First-principles data

compound & symmetry & case & functional & remark & result \\
\hline
an extra B atom in amorphous Ti60Ni40 & - & in one cell, at the highest saddle of the easiest endless path, with nearby atoms Ni 1.90, Ni 1.92, Ti 2.19, Ti 2.31, Ti 2.40, Ti 2.41 Å away & r²SCAN & a learned potential made the glass; no mode is imaginary here, as the unstable one also moves the host & frequency of the lowest of three localized B vibrations with the host held fixed 255 cm^-1; B vibrational frequency (host atoms fixed, middle of three modes) 490 cm^-1; B vib. freq. (highest of 3, fixed host) 681 cm^-1 \\
rhombohedral Pb$_2$ZrTiO$_6$ & R3m & Er at the Zr position & DD-RSH-CAM & this charge state isn't settled & shortest Er–O separation, defect charge +3 2.15 Å; distance of the Er atom from the lattice site, charge +3 0.27 Å; shortest Er–O separation, defect charge -1 2.13 Å; distance of the Er atom from the lattice site, charge -1 0.15 Å \\